r²SCAN run on Ni₂VGe (P6₃/mmc, no. 194), (101̄0) face finished: work function = 5.0 eV
r²SCAN+rVV10 run on InAlNbSe₅ (C2, no. 5) finished: calculated least direct gap = 0.36 eV
r²SCAN+rVV10 run on ordered In₀.₅Ga₁.₅S₃ (P1, no. 1) finished: density = 3.81 g/cm³, energy above competing phases = 19 meV/atom, cohesive energy = 3.81 eV/atom
r²SCAN run on Pd₁₅P₂ (R3̄, no. 148), (112̄6) face finished: surface energy = 1.5 J/m2